Simulation summary

β-Ga2O3 (space group C2/m), Fe on Ga's site, on the 4i site with 6 O neighbours at a mean 2.00 Å by DD-RSH-CAM (remark: less sure for a partly filled d or f shell; the carriers may be the host's own; a charge may not be stable; the host's gap may be too wide; this method missed its lab check) -> (+2/+3) level relative to the valence band maximum 1.29 eV, (+2/+3) level's depth below the conduction band minimum 4.46 eV
extra ruthenium atom in CH$_{2}$-bridged organosilicate glass (SiCOH) with a CH$_{2}$ bridge fraction of 0.25, mean of per-cell minimum-energy sites by HSE06 on r2SCAN geometries (remark: not checked against measurements; the glass is a bond-switching model) -> (+1/+2) level relative to the valence band maximum 0.85 eV, (0/+1) level relative to the valence band maximum 2.83 eV, acceptor ionization energy (-1/0) 4.57 eV
4H-SiC (space group P63mc), interstitial Ni, in its lowest form at each charge by DD-r2SCAN (remark: not checked against measurements) -> (+1/+2) level relative to the valence band maximum 0.56 eV, pressure dependence of the (+2/+1) level above E$_{V}$, d(E$_{T}$ − E$_{V}$)/dP 11 meV/GPa, pressure derivative of the (+2/+1) level depth below the conduction-band minimum -8 meV/GPa
monoclinic ZrO$_{2}$ (space group P2$_{1}$/c), sulfur-for-oxygen substitution (SO), most favourable atomic arrangement for each defect charge by r²SCAN (remark: not checked against measurements) -> (0/+2) level relative to the valence band maximum 1.35 eV, pressure dependence of the (+2/0) level above E$_{V}$, d(E$_{T}$ − E$_{V}$)/dP -14 meV/GPa, pressure derivative of the (+2/0) level depth below the conduction-band minimum 15 meV/GPa